compound; symmetry; system; measured; theory; remark; calculated VBM–CBM gap [eV]
Cd4ZnS5; No. 119; -2.4% biaxial strain in the (001) plane; -; r²SCAN; -; 1.6
Cd4Se2STe; No. 1; P1 order with 60% unlike pairs; -; HSE06@PBE; -; 1.2
LaCoIn6; P4/mmm; -; -; HSE03; -; 0.0
NiAgCu2; No. 10; +1% biaxial strain in the (100) plane; -; HSE12s; -; 0.0
CuZnGaSe3; No. 9; -; -; B3LYP; -; 1.7
Zr4CrCN4; No. 44; -; -; HSE06; -; 0.0
Pd2CuSn; No. 123; -; -; HSE06; -; 0.0
BaPd2Ga; R-3m; -0.5% biaxial strain in the (0001) plane; -; TASK; -; 0.0
WTeO6; No. 147; -; -; evGW0@r²SCAN; -; 3.2
vanadium(IV) selenide; No. 186; on the lattice of TaSe2; -; PBEsol+DMFT; -; 0.0
spinel titanium disulphide; -; +2% biaxial strain in the (110) plane, other dimensions held; unstrained TiS2 (CdI2 type, P-3m1): band gap 0.3 eV (single crystal); GFN1-xTB (tight binding); -; 0.3
Ca2HgO2I2; C2/m; -; -; HSE06; -; 3.3
YGaO3; No. 221; -; -; HSE06; -; 4.3
SrPbZn2O2S2; No. 156; -2.4% uniaxial strain along [11-20]; -; DD-r²SCANH; -; 3.7
AgScInAl; Pmmm; -; -; vdW-DF; -; 0.0
CoNi3GeSi3; No. 146; -1.5% biaxial strain in the (0001) plane; -; r²SCAN; -; 0.0
Ba3La6CoNi2; No. 162; -; -; PBEsol; -; 0.0
CsVAs2O7; No. 5; +4.5% biaxial strain in the (010) plane; -; r²SCAN; doubtful; 1.1
C14H4S12; No. 2; -3% biaxial strain in the (001) plane, other dimensions held; -; mTASK; -; 1.7
Mo3MnIr4; No. 65; -; -; r²SCAN; doubtful; 0.0
CoTiF6; Fm-3m; -; -; PBEsol+DMFT; -; 3.5
TlCu3Se2; No. 12; -; -; r²SCAN50; -; 3.3
Ti3Al; P63/mmc; -; band gap 0 eV (metallic, no gap); HISS; -; 0.0
TaTi2C; No. 65; -; -; MS2; -; 0.0
MgAg2GeSe4; No. 121; -; -; revM06; -; 2.7
Sr2Zn3Ga4Si; No. 115; +1.6% biaxial strain in the (001) plane, other dimensions held; -; r²SCAN; -; 0.0
Ge2H6O2S; No. 63; -2.25% uniaxial strain along [010], other dimensions held; -; evGW0@r²SCAN; -; 5.5
BaTiP2; No. 63; -; -; LDA; -; 0.0
In3Al2P3As2; No. 160; at 4 GPa; -; HSE06; -; 1.6
ZrTiSe4; P2/m; -1% uniaxial strain along [010]; -; rVV10; -; 0.0
VTi5C6; No. 12; -; -; PBEsol; -; 0.0
In3Al2B3P8; No. 16; +1% biaxial strain in the (010) plane; -; M08-HX; -; 3.3